* C24H30N4O6P2 [P-1]: r2SCAN+rVV10 volume per atom 9 Å³ per atom